Within r2SCAN on r2SCAN+rVV10 geometries, an O atom (in C3H9O4Si; bonded to O and Si) of the adsorbed product of the step O-SiHMe(OEt)* + O3 → O-SiH(OEt)(OOOMe)* (earlier: SiHMe(OEt)2 binds at O-H and loses OEt as EtOH) on OH-terminated α-cristobalite SiO2(101) bearing 4.9 single Si–OH groups per square nanometer (coverage 0.61 × 10¹⁴ cm⁻²) (remark: the product may have lower forms; less sure, as electrons probably drifted into a level that the hole pulls down) is found to have a q_Bader(O) with the core hole (hole charge included) of -0.49 e and a number of electrons gained by the adsorbate on core-hole formation from Bader analysis, which overestimates the charge transfer of 0.08.